Within WC, Ni2AgZn (Fm-3m) (at 16 GPa) (remark: doubtful) is found to have a Fermi velocity averaged over the Fermi surface of 5.860 10⁵ m/s.
Within r2SCAN-L, hexagonal ZrAgZn (P-6m2, #187) is found to have a Fermi velocity averaged over the Fermi surface of 3.858 10⁵ m/s.
Within LDA, tetragonal Sc<sub>2</sub>RuIr (P4/mmm, #123) (on the lattice of Sc2RuNi) is found to have a Fermi velocity averaged over the Fermi surface of 7.218 10⁵ m/s.
Within HISS, hcp gold (P6<sub>3</sub>/mmc, #194) (remark: doubtful) is found to have a Fermi velocity averaged over the Fermi surface of 14.96 10⁵ m/s.
Ba3Y (P4/mmm) was studied in r2SCAN-L (remark: doubtful), where its Fermi velocity averaged over the Fermi surface equals 2.224 10⁵ m/s.
Within SCAN, tetragonal TiRhPtAl (I-4m2, #119) (on the lattice of TiCoPtAl) is found to have a Fermi velocity averaged over the Fermi surface of 3.808 10⁵ m/s.
Within GGA-PBEsol, tetragonal Ni<sub>2</sub>AuIn (P4/mmm, #123) (remark: doubtful) is found to have a Fermi velocity averaged over the Fermi surface of 3.905 10⁵ m/s.
Within HSE, tetragonal ScRhCu<sub>2</sub> (P4/mmm, #123) (remark: doubtful) is found to have a Fermi velocity averaged over the Fermi surface of 5.812 10⁵ m/s.
Within r²SCAN, tetragonal PtNiCu<sub>2</sub> (I4/mmm, #139) (remark: doubtful) is found to have a Fermi velocity averaged over the Fermi surface of 3.232 10⁵ m/s.
Cu3Au-type VPt<sub>3</sub> (+1% uniaxial strain along [111]) was studied in MN15-L (remark: doubtful), where its Fermi velocity averaged over the Fermi surface equals 2.930 10⁵ m/s.
orthorhombic RuIr<sub>3</sub> (Pmmm, #47) was studied in GGA-PBEsol (remark: doubtful), where its Fermi velocity averaged over the Fermi surface equals 5.547 10⁵ m/s.
Within PBEsol+SOC, orthorhombic InAg<sub>2</sub>Sb (Pmmm, #47) (remark: doubtful) is found to have a Fermi velocity averaged over the Fermi surface of 8.216 10⁵ m/s.
cubic ScZrRuIr (F-43m, #216) was studied in AM05 (remark: doubtful), where its Fermi velocity averaged over the Fermi surface equals 3.611 10⁵ m/s.
Within optB88-vdW, HfSi (Cmcm) (remark: doubtful) is found to have a Fermi velocity averaged over the Fermi surface of 5.207 10⁵ m/s.
cubic Pt<sub>3</sub>Rh (Pm-3m, #221) (at 2 GPa) was studied in GGA-PBEsol (remark: doubtful), where its Fermi velocity averaged over the Fermi surface equals 3.236 10⁵ m/s.
CrB-type zirconium monosilicide was studied in rev-vdW-DF2 (remark: doubtful), where its Fermi velocity averaged over the Fermi surface equals 4.824 10⁵ m/s.
Within LDA, tetragonal La<sub>2</sub>ScCu (P4mm, #99) is found to have a Fermi velocity averaged over the Fermi surface of 2.842 10⁵ m/s.
tetragonal ScNb<sub>2</sub>Si (P4/mmm, #123) was studied in HSE (remark: doubtful), where its Fermi velocity averaged over the Fermi surface equals 3.753 10⁵ m/s.
cubic Ti<sub>3</sub>In (Pm-3m, #221) was studied in r²SCAN (remark: doubtful), where its Fermi velocity averaged over the Fermi surface equals 2.045 10⁵ m/s.
orthorhombic W<sub>2</sub>RuCu (Cmmm, #65) was studied in LDA (VWN) (remark: doubtful), where its Fermi velocity averaged over the Fermi surface equals 4.793 10⁵ m/s.
cubic Sr<sub>2</sub>Ir (Fm-3m, #225) was studied in TM, where its Fermi velocity averaged over the Fermi surface equals 3.447 10⁵ m/s.
hexagonal LaGaSi (P-6m2, #187) was studied in GGA-PBEsol (remark: doubtful: two programs disagree under PBEsol), where its Fermi velocity averaged over the Fermi surface equals 4.444 10⁵ m/s, its Drude plasma energy ħω_p averaged over directions equals 2.738 eV and its ħω_p,ab equals 2.929 eV.
Within r2SCAN-L, orthorhombic AuAg (Pmmn, #59) (remark: doubtful) is found to have a Fermi velocity averaged over the Fermi surface of 10.89 10⁵ m/s.
Within HSE, Sc2NiZn (P4/mmm) (remark: doubtful) is found to have a Fermi velocity averaged over the Fermi surface of 5.265 10⁵ m/s.
Within LDA, orthorhombic ordered Ba<sub>0.5</sub>Sr<sub>0.25</sub>Ca<sub>0.25</sub> (Cmmm, #65) (remark: doubtful) is found to have a Fermi velocity averaged over the Fermi surface of 2.878 10⁵ m/s.
L10 NiFe (P4/mmm, #123) (+1.5% uniaxial strain along [100]) was studied in LDA (remark: doubtful), where its Fermi velocity averaged over the Fermi surface equals 3.653 10⁵ m/s.
tetragonal ZrSe (P4/nmm, #129) was studied in WC (remark: doubtful), where its Fermi velocity averaged over the Fermi surface equals 3.127 10⁵ m/s.
Within HISS, orthorhombic Mo<sub>2</sub>RhIr (Pmmm, #47) is found to have a Fermi velocity averaged over the Fermi surface of 7.949 10⁵ m/s.
Within HSE, monoclinic NbZn (P2<sub>1</sub>/m, #11) (on the lattice of MoZn) (remark: doubtful) is found to have a Fermi velocity averaged over the Fermi surface of 4.054 10⁵ m/s.
orthorhombic NiPt<sub>3</sub> (Pmmm, #47) (on the lattice of NiCu3) was studied in r2SCAN+rVV10 (remark: doubtful), where its Fermi velocity averaged over the Fermi surface equals 3.752 10⁵ m/s.
Within GGA-PBEsol, W2RuNi (Pmm2) (-1% uniaxial strain along [001]) is found to have a Fermi velocity averaged over the Fermi surface of 3.614 10⁵ m/s, a strain energy per atom of 1.577 meV/atom and a uniaxial stress (tension positive) of -3.609 GPa.
tetragonal AgIn<sub>3</sub> (P4/mmm, #123) was studied in r²SCAN, where its Fermi velocity averaged over the Fermi surface equals 10.59 10⁵ m/s, its Drude plasma energy ħω_p averaged over directions equals 8.546 eV, its ħω_p,ab equals 9.183 eV, its intraband plasma frequency ω<sub>p</sub> (E ∥ c) equals 7.102 eV, its directionally averaged resistivity–mean free path product equals 9.208 10⁻¹⁶ Ω m² and its ab-plane ρ × λ equals 8.135 10⁻¹⁶ Ω m².